Calculated properties

According to DFT (r2SCAN), the (010) facet of orthogersdorffite (nickel sulfarsenide) (thickness t = 5.6 Å) has a specific surface energy of 0.76 J/m2. At the hybrid DFT (HSE06) level, the (110) facet of Mg3TaPd4 (space group P4/mmm, No. 123) (thickness t = 8.3 Å) shows an E_vac − EF of 4.05 eV.